Calculated properties

Within DD-PBE0 on HSE06 geometries, Ga on Al's site next to a vacancy of N in wurtzite AlN [P63mc] (charge 0, spin 1/2, about C1 symmetry, nucleus: Al with 3 N at 1.88 to 1.91 Å, 3.09 Å from the atom with the most spin) is found to have a quadrupole coupling constant CQ(²⁷Al) of 9.16 MHz and an atomic spin population (Voronoi partitioning) of 0.123 electrons.
Within r2SCAN on HSE06 geometries, La on Al's site next to interstitial Cu in α-Al2O3 [R-3c] (charge 0, spin 1/2, about C1 symmetry, nucleus: Al with 5 O at 1.81 to 1.99 Å and 1 Cu at 2.17 Å, 2.17 Å from the atom with the most spin) (remark: this charge is never the stable one) is found to have a quadrupole coupling constant CQ(²⁷Al) of -12.0 MHz and an atomic spin population (Voronoi partitioning) of 0.183 electrons.